DFT results

Formula  Space group  System  Functional  Remark  Result
hexagonal La2O3  -  Y–vacancy complex (Y_La–V_O), charge -2, on the O site with 6 La at 2.73 Å, atom: Y with 5 O at 2.22 to 2.53 Å, part of the defect  PBEsol ΔSCF on r2SCAN geometries  such values missed their lab check, which had only other elements; less sure, as charge may have moved towards the hole  Y 3d core-level shift with respect to Y_La in the 0 charge state -1.35 eV
cubic Y2O3  Ia-3, #206  N–vacancy complex (N_O–V_Y), charge +2, on the Y site with 6 O at 2.25 to 2.33 Å, atom: Y with 5 O at 2.17 to 2.28 Å, 2.4 Å from the defect  HSE06 ΔSCF on r2SCAN geometries  such values missed their lab check, which had only other elements  yttrium 3d core-electron binding energy minus its value at the same site in the defect-free lattice 0.83 eV; Y 3d binding energy minus its site-averaged value in the defect-free lattice 0.80 eV
CaF2  Fm-3m  Y on Ca's site next to interstitial F, charge 0, atom: Y with 9 F at 2.27 to 2.37 Å, part of the defect  PBEsol ΔSCF on r2SCAN geometries  such values missed their lab check, which had only other elements  Y 3d core-level shift with respect to Y_Ca in the +1 charge state -0.64 eV
HfZrO4  Pc, #7  Y–Y complex (Y_Zr–Y_Zr), polar orthorhombic phase, Hf and Zr in alternate (001) planes, charge 0, atom: Y with 8 O at 2.16 to 3.05 Å, part of the defect  r2SCAN ΔSCF  such values missed their lab check, which had only other elements  Y 3d core-level shift with respect to Y_Hf in the -1 charge state 0.13 eV; initial-state contribution to the Y 3d core-level shift relative to substitutional Y on the Hf site in charge state -1 0.11 eV; final-state screening term in ΔEB(Y 3d) relative to Y_Hf(q = -1) 0.02 eV
α-Al2O3  R-3c  C on Al's site next to Y on Al's site, charge -1, atom: Y with 7 O at 1.97 to 2.88 Å, part of the defect  r2SCAN ΔSCF  such values missed their lab check, which had only other elements  Y 3d core-level shift with respect to Y_Al in the 0 charge state -0.57 eV; initial-state contribution to the Y 3d core-level shift relative to substitutional Y on the Al site in charge state 0 -0.58 eV; final-state screening term in ΔEB(Y 3d) relative to Y_Al(q = 0) 0.01 eV